Ni3SO6 in R3, N substituting for O (4-fold site), 1 in 24
functional: PBE
remark: not the ground state
lattice parameter along the a axis: 4.930 Å
unit-cell parameter c: 13.48 Å
⟨d$_{NN}$⟩ (dopant site, 4-fold coordination): 1.880 Å
relative variation of the volume per atom: -0.327 %

chromium nickel selenide (CrNiSe$_{2}$) in #164, substitutional bismuth on the selenium site (BiSe), 1 out of 18
functional: PBEsol
lattice parameter along the a axis: 3.633 Å
unit-cell parameter c: 5.519 Å
⟨d$_{NN}$⟩ (dopant site, 6-fold coordination): 2.685 Å
relative variation of the volume per atom: 1.614 %

LiIO3 in P3
functional: r2SCAN
lattice parameter along the a axis: 5.457 Å
unit-cell parameter c: 5.104 Å

B$_{4}$AlSb$_{5}$ in #8
functional: PBE
lattice parameter along the a axis: 6.696 Å
lattice parameter b: 19.44 Å
unit-cell parameter c: 3.844 Å